Calculated properties

reduced-density amorphous InGaZnO4 (ρ = 4.75 g cm⁻³), O atom (neighbours Ga at 1.87 Å (which has 4 O), In at 2.11 Å (4 O), In at 2.12 Å (5 O); 3.29 Å from the defect) at an O vacancy (charge 0; the missing O was bonded to 3 In and 1 Ga; nearest metals In at 1.6 Å, In at 2.2 Å, In at 2.5 Å, Ga at 2.6 Å and Zn at 3.4 Å)
functional: LAK ΔSCF on r2SCAN geometries
remark: not checked against measurements; a learned potential made the glass
O 1s XPS binding energy shift vs. the mean over O atoms in the defect-free film: -0.41 eV